compound  space group  system  functional  remark  substitution energy E_sub [eV]
Ca2Pt3Cu  R-3m  manganese at the copper position, site fraction 1/4  r2SCAN+rVV10  -  -0.49
MgIrCuAl  F-43m  ruthenium at the iridium position, site fraction 1/8  SevenNet-l3i5 (machine-learned potential)  -  0.83
TiAuAl  I4mm  Si substituting for Al, 1 in 9  OFR2  doubtful: it includes the strain energy of another functional's geometry  0.39
FeSi-type RuSi  P213  Br substituting for Si, 1 in 16  LDA  doubtful: it includes the strain energy of another functional's geometry  4.35
layered perovskite distrontium ruthenate  I4/mmm  hydrogen at the oxygen position (next to 1 Ru), site fraction 1/20  r2SCAN  -  3.16
1T-titanium(IV) sulfide  P-3m1  platinum at the titanium position, site fraction 1/9  SevenNet-0 (machine-learned potential)  doubtful: it includes the strain energy of another functional's geometry  3.09
Mg2SiO4  Fd-3m  Sb substituting for Mg, 1 in 16  MACE-MPA-0 (machine-learned potential)  -  6.10
ZrNi2Al5  I4/mmm  tungsten at the zirconium position, site fraction 1/5  MS0  doubtful: it includes the strain energy of another functional's geometry  2.16
MoSi5C6  P3m1  antimony at the silicon position (site 4 of 5), site fraction 1/20  r2SCAN  -  4.00
MoIr3  P63/mmc  Co substituting for Ir, 1 in 18  SevenNet-0 (machine-learned potential)  -  0.56
Y4InS2  P2_1/m  germanium at the indium position, site fraction 1/4  r2SCAN  -  -0.49
AlB2-type yttrium diboride  -  gallium at the boron position, site fraction 1/16  r2SCAN  -  1.04
Cu2ZnAlSe4  I-42m  cadmium at the aluminum position, site fraction 1/4  HSE06  -  2.03
CuAl2O4  Fd-3m  Sc substituting for Cu, 1 in 4  MACE-MPA-0 (machine-learned potential)  -  -7.20
BeLa3AlS7  P6_3  germanium at the aluminum position, site fraction 1/4  HSE06  -  3.12
Na2AgSbBr6  R3  tellurium at the bromine position (site 1 of 2), site fraction 1/24  HSE06  doubtful: it includes the strain energy of another functional's geometry  2.09
ScCu5Ga7  Cm  silicon at the gallium position (next to 4 Cu, 9 Ga and 1 Sc), site fraction 1/14  SG4  doubtful: it includes the strain energy of another functional's geometry  0.35
cadmium selenide (CdSe)  Pmmn  sulfur at the selenium position (site 1 of 2), site fraction 1/12  SevenNet-0 (machine-learned potential)  -  -0.03
Hf4O  C2/c  tantalum at the hafnium position (14-fold site), site fraction 1/24  r2SCAN  -  0.83
La2Pt2Ge3  P2_1/m  calcium at the lanthanum position (9-fold site), site fraction 1/8  HSE06  -  1.15
Cs2AgAuCl2Br4  I4/mmm  iodine at the chlorine position, site fraction 1/8  AM05  doubtful: it includes the strain energy of another functional's geometry  0.49
Ta15W  Pm-3m  V substituting for Ta (site 1 of 4), 1 in 30  PBEsol  -  0.29
Ti2W4CN5  P3m1  chlorine at the carbon position, site fraction 1/4  MACE-MPA-0 (machine-learned potential)  -  2.44
A15 V3Au  Pm-3n  Al substituting for V, 1 in 24  r2SCAN  -  -0.68
corundum-type Ti2O3  R-3c  Pd substituting for Ti, 1 in 16  MACE-MPA-0 (machine-learned potential)  -  3.71
chalcopyrite CuAlS2  I-42d  Ti substituting for Cu, 1 in 8  SevenNet-l3i5 (machine-learned potential)  -  0.07
Ge2MnSe4  R-3m  titanium at the manganese position, site fraction 1/4  r2SCAN+rVV10  -  -1.46
Nb5Se4  I4/m  Ta substituting for Nb (12-fold site), 1 in 15  PET-MAD-S 1.6 (machine-learned potential)  -  0.20
dititanium carbide (Ti2C)  Fd-3m  arsenic at the titanium position, site fraction 1/32  r2SCAN+SOC  -  3.06
Sc2TiRu3Si3  Cm  antimony at the silicon position (next to 3 Ru, 4 Sc and 2 Ti), site fraction 1/9  vdW-DF  doubtful: it includes the strain energy of another functional's geometry  1.07
HfCuAl2  P4/mmm  vanadium at the hafnium position, site fraction 1/8  HSE06  -  0.81
TiNiP  Pnma  platinum at the nickel position, site fraction 1/8  r2SCAN  -  0.51